First-principles data

Compound	Case	Theory	Remark	Result
charge-compensated Sr-doped tetragonal ZrO2 (P42/nmc) with Sr on 6.25% of cation sites and vacancies on 3.12% of O sites	epitaxially strained to the (111) plane of the polar phase at 0% biaxial strain, in its own lowest-energy orientation, single Zr30Sr2O62 SQS	r2SCAN+rVV10	this method missed its lab check	energy relative to the polar Pca21 film -9.3 meV per formula unit
amorphous Hf2Si2O5N2	reaction Hf-O + NH3 → Hf-NH2 + H-O of one molecule with one Hf-O bond, at one 2.24 Å bond picked for a low transition state, with the attacked Hf bonded to 6 O, and the leaving O to 1 Si and 2 Hf at angles of 98° and 142° to the bond, in the product	r2SCAN+rVV10	a learned potential made the glass; other bonds change too	distance from the attacked Hf to the leaving O 3.13 Å; distance from the attacked Hf to the molecule's N 2.39 Å; distance from the molecule's N to the transferred H 2.32 Å; distance from the leaving O to the transferred H 1.00 Å